Compound; System; Theory; Remark; Initial-state Ga 1s core-level binding energy shift relative to the Ga average in the defect-free film [eV]; Initial-state chemical shift of the Ga 1s XPS binding energy from the same atom's defect-free value [eV]
amorphous InGaZnO4 quenched at 270 K/ps; "Ga atom (bonded to 4 O; 3.05 Å from the defect) at an O vacancy (charge +2; the missing O was bonded to 2 In and 2 Zn; nearest metals Zn at 1.6 Å, Zn at 1.9 Å, In at 2.5 Å, In at 2.6 Å and Ga at 3.0 Å)"; r2SCAN meta-GGA; "not checked against measurements; a learned potential made the glass; includes a lasting rearrangement of the glass; without the cell's charged background, about 0.2 eV higher per unit of positive charge; with the core hole its sign may differ"; -0.25; -0.06